DFT results

Crystal & Theory & Remark & Result \\
\hline
In₀.₁₈₇₅Al₀.₈₁₂₅As₀.₅₆₂₅P₀.₄₃₇₅/GaAs heterojunction, pseudomorphic on GaAs(001) & HSE06 with spin–orbit coupling & - & barrier height for electrons going from In₀.₁₈₇₅Al₀.₈₁₂₅As₀.₅₆₂₅P₀.₄₃₇₅ to GaAs -0.0574 eV; barrier height for holes going from In₀.₁₈₇₅Al₀.₈₁₂₅As₀.₅₆₂₅P₀.₄₃₇₅ to GaAs -0.632 eV; calculated bandgap of In₀.₁₈₇₅Al₀.₈₁₂₅As₀.₅₆₂₅P₀.₄₃₇₅ 1.99 eV; calculated bandgap of GaAs 1.30 eV \\
Al₀.₀₆₂₅In₀.₉₃₇₅P/In₀.₁₂₅Al₀.₆₈₇₅Ga₀.₁₈₇₅As heterojunction, pseudomorphic on InP(001) & HSE06 with spin–orbit coupling & - & barrier height for electrons going from Al0.0625In0.9375P to In0.125Al0.6875Ga0.1875As 0.417 eV; barrier height for holes going from Al0.0625In0.9375P to In0.125Al0.6875Ga0.1875As -0.235 eV; calculated bandgap of Al0.0625In0.9375P 1.48 eV; calculated bandgap of In₀.₁₂₅Al₀.₆₈₇₅Ga₀.₁₈₇₅As 1.67 eV \\
In₀.₅Ga₀.₅As₀.₉₃₇₅Sb₀.₀₆₂₅/AlSb₀.₄₃₇₅As₀.₅₆₂₅ heterojunction, pseudomorphic on InP(001) & HSE06 with spin–orbit coupling & - & barrier height for electrons going from In0.5Ga0.5As0.9375Sb0.0625 to AlSb0.4375As0.5625 0.821 eV; barrier height for holes going from In0.5Ga0.5As0.9375Sb0.0625 to AlSb0.4375As0.5625 0.169 eV; calculated bandgap of In₀.₅Ga₀.₅As₀.₉₃₇₅Sb₀.₀₆₂₅ 0.562 eV; calculated bandgap of AlSb0.4375As0.5625 1.55 eV \\
In₀.₁₈₇₅Al₀.₁₂₅Ga₀.₆₈₇₅As/In₀.₀₆₂₅Al₀.₈₇₅Ga₀.₀₆₂₅As₀.₈₁₂₅Sb₀.₁₈₇₅ heterojunction, pseudomorphic on GaAs(001) & HSE06 with spin–orbit coupling & - & barrier height for electrons going from In₀.₁₈₇₅Al₀.₁₂₅Ga₀.₆₈₇₅As to In₀.₀₆₂₅Al₀.₈₇₅Ga₀.₀₆₂₅As₀.₈₁₂₅Sb₀.₁₈₇₅ 0.174 eV; barrier height for holes going from In₀.₁₈₇₅Al₀.₁₂₅Ga₀.₆₈₇₅As to In₀.₀₆₂₅Al₀.₈₇₅Ga₀.₀₆₂₅As₀.₈₁₂₅Sb₀.₁₈₇₅ 0.0899 eV; calculated bandgap of In₀.₁₈₇₅Al₀.₁₂₅Ga₀.₆₈₇₅As 1.23 eV; calculated bandgap of In₀.₀₆₂₅Al₀.₈₇₅Ga₀.₀₆₂₅As₀.₈₁₂₅Sb₀.₁₈₇₅ 1.49 eV \\
Ge₀.₂₁₈₇₅Si₀.₇₈₁₂₅/Si heterojunction, pseudomorphic on Si(001) & HSE06 with spin–orbit coupling & - & barrier height for electrons going from Ge0.21875Si0.78125 to Si -0.0639 eV; barrier height for holes going from Ge0.21875Si0.78125 to Si 0.231 eV; calculated bandgap of Ge0.21875Si0.78125 0.956 eV; calculated bandgap of Si 1.12 eV \\
InAs/Ga₀.₂₅In₀.₇₅As heterojunction, pseudomorphic on In₀.₇₅Al₀.₂₅As(001) & HSE06 with spin–orbit coupling & - & barrier height for electrons going from InAs to Ga0.25In0.75As 0.0278 eV; barrier height for holes going from InAs to Ga0.25In0.75As 0.0722 eV; calculated bandgap of InAs 0.316 eV; calculated bandgap of Ga0.25In0.75As 0.415 eV \\
Al0.75In0.25Sb/Ga0.9375Al0.0625Sb heterojunction, pseudomorphic on Ga0.9375Al0.0625Sb(001) & HSE06 with spin–orbit coupling & - & barrier height for electrons going from Al0.75In0.25Sb to Ga0.9375Al0.0625Sb -0.420 eV; barrier height for holes going from Al0.75In0.25Sb to Ga0.9375Al0.0625Sb -0.212 eV; calculated bandgap of Al0.75In0.25Sb 1.27 eV; calculated bandgap of Ga0.9375Al0.0625Sb 0.637 eV \\
ZnTe₀.₄₃₇₅Se₀.₅₆₂₅/MgS₀.₃₁₂₅Se₀.₄₃₇₅Te₀.₂₅ heterojunction, pseudomorphic on InP(001) & HSE06 with spin–orbit coupling & - & barrier height for electrons going from ZnTe0.4375Se0.5625 to MgS0.3125Se0.4375Te0.25 0.233 eV; barrier height for holes going from ZnTe0.4375Se0.5625 to MgS0.3125Se0.4375Te0.25 0.788 eV; calculated bandgap of ZnTe0.4375Se0.5625 1.88 eV; calculated bandgap of MgS₀.₃₁₂₅Se₀.₄₃₇₅Te₀.₂₅ 2.91 eV \\
GaAs0.5P0.5/AlAs0.375P0.625 on GaAs0.5P0.5(001) & HSE06 with spin–orbit coupling & - & barrier height for electrons going from GaAs₀.₅P₀.₅ to AlAs₀.₃₇₅P₀.₆₂₅ -0.573 eV; barrier height for holes going from GaAs₀.₅P₀.₅ to AlAs₀.₃₇₅P₀.₆₂₅ 0.640 eV; calculated bandgap of GaAs₀.₅P₀.₅ 2.00 eV; calculated bandgap of AlAs₀.₃₇₅P₀.₆₂₅ 2.07 eV \\
GaSb₀.₆₈₇₅As₀.₃₁₂₅/GaSb₀.₄₃₇₅As₀.₅₆₂₅ heterojunction, pseudomorphic on InP(001) & HSE06 with spin–orbit coupling & - & barrier height for electrons going from GaSb0.6875As0.3125 to GaSb0.4375As0.5625 -0.174 eV; barrier height for holes going from GaSb0.6875As0.3125 to GaSb0.4375As0.5625 0.213 eV; calculated bandgap of GaSb0.6875As0.3125 0.652 eV; calculated bandgap of GaSb0.4375As0.5625 0.690 eV \\
Ga₀.₀₆₂₅Al₀.₉₃₇₅As/Ge₀.₉₆₈₇₅Si₀.₀₃₁₂₅ heterojunction, pseudomorphic on Ge(110) & HSE06 with spin–orbit coupling & this method failed a lab check: barrier for electrons & barrier height for electrons going from Ga0.0625Al0.9375As to Ge0.96875Si0.03125 -0.0451 eV \\
GaN/In₀.₁₂₅Al₀.₅Ga₀.₃₇₅N heterojunction, pseudomorphic on GaN(101̄0) & HSE06 with spin–orbit coupling & - & barrier height for electrons going from GaN to In₀.₁₂₅Al₀.₅Ga₀.₃₇₅N 0.125 eV; calculated bandgap of GaN 3.22 eV; calculated bandgap of In₀.₁₂₅Al₀.₅Ga₀.₃₇₅N 3.47 eV \\